{"compound": "Ca₂PbTiO₆", "space_group": "I4/m, #87", "method": "r²SCAN", "computed electronic band gap [eV]": 2.1}
{"compound": "wurtzite aluminium nitride", "system": "+0.5% [0001] uniaxial strain", "method": "PBE", "computed electronic band gap [eV]": 4.2, "experimental value": "unstrained AlN (wurtzite, P63mc): band gap 6.2 eV (298 K)"}
{"compound": "CdSnP2", "space_group": "R3m", "system": "-0.8% uniaxial strain along [1-100]", "method": "LDA", "computed electronic band gap [eV]": 0.0, "experimental value": "unstrained CdSnP2 (chalcopyrite, I-42d): band gap 1.17 eV (direct, lowest interband transition A)"}
{"compound": "SrLiSn", "space_group": "P6₃/mmc, #194", "system": "(0001) plane strained biaxially by +1%", "method": "PBEsol", "computed electronic band gap [eV]": 0.0}
{"compound": "GaAl2As3", "space_group": "Cc", "method": "PBE+D3(BJ)", "computed electronic band gap [eV]": 1.5}
{"compound": "Cd₄HgZnS₆", "space_group": "Cm, #8", "system": "under 3 GPa", "method": "PBE", "computed electronic band gap [eV]": 0.9}
{"compound": "ordered Sn₀.₂₅Ge₀.₁₂₅Si₀.₆₂₅", "space_group": "Pm, #6", "system": "(100) plane strained biaxially by +3%", "method": "LDA", "computed electronic band gap [eV]": 0.0}
{"compound": "Ga₅AlN₆", "space_group": "Cm, #8", "method": "LDA (VWN)", "computed electronic band gap [eV]": 2.0}
{"compound": "Mg2CdZnSe4", "space_group": "Pm", "system": "+2% uniaxial strain along [100]", "method": "PBE0@PBE", "computed electronic band gap [eV]": 3.0}
{"compound": "ordered MoSe₀.₅Te₁.₅", "space_group": "P3m1, #156", "method": "rev-vdW-DF2", "computed electronic band gap [eV]": 0.6}
{"compound": "Ge₃Se₂O₄", "space_group": "C2, #5", "method": "LDA", "computed electronic band gap [eV]": 0.9}
{"compound": "CoNi₃GeSi₃", "space_group": "Pm, #6", "system": "under 3 GPa", "method": "r2SCAN+rVV10", "computed electronic band gap [eV]": 0.0}
{"compound": "InGa2N3", "space_group": "Cm", "method": "HSE06@PBE", "computed electronic band gap [eV]": 1.9}
{"compound": "TiSi₂C₃", "space_group": "P3m1, #156", "method": "rVV10", "computed electronic band gap [eV]": 1.2}
{"compound": "Ti₂Pt₂SiGe", "space_group": "P4̄m2, #115", "system": "(001) plane strained biaxially by +0.8%", "method": "PBE", "computed electronic band gap [eV]": 0.8}
{"compound": "In₂GaN₃", "space_group": "P3m1, #156", "method": "HSE06", "computed electronic band gap [eV]": 0.9}
{"compound": "ZnAl₂PbO₆", "space_group": "P6̄m2, #187", "method": "HSEsol", "computed electronic band gap [eV]": 0.0}
{"compound": "Y₃TiO₆", "space_group": "P6̄2m, #189", "system": "(0001) plane strained biaxially by -1%", "method": "PBEsol", "computed electronic band gap [eV]": 0.0}
{"compound": "ordered Hf₀.₅Zr₀.₅Se₂", "space_group": "C2/m, #12", "method": "rev-vdW-DF2", "computed electronic band gap [eV]": 0.3}
{"compound": "Mg₂PCl", "space_group": "R3m, #160", "method": "PBE", "computed electronic band gap [eV]": 0.3}
{"compound": "YCo6Ge6", "space_group": "P6/mmm", "method": "PBE", "computed electronic band gap [eV]": 0.0}
{"compound": "ordered PbS₀.₇₅Se₀.₂₅", "space_group": "Cmmm, #65", "method": "PBE", "computed electronic band gap [eV]": 0.4}
{"compound": "MgGa₂O₄ (magnesium gallium oxide)", "space_group": "R3m, #160", "method": "HSE06@PBE", "computed electronic band gap [eV]": 4.0}
{"compound": "BaMg₂P₂", "space_group": "P3̄m1, #164", "system": "(0001) plane strained biaxially by +1.5%", "method": "GW (G0W0 from PBEsol)", "computed electronic band gap [eV]": 1.8}